CH2NH(ads) → CHNH(ads) + H(ads) on Si-terminated PtSi(011) (axes b < a < c) by RPBE//rev-vdW-DF2 (remark: not checked against measurements) → reaction energy (each species adsorbed separately) 0.49 eV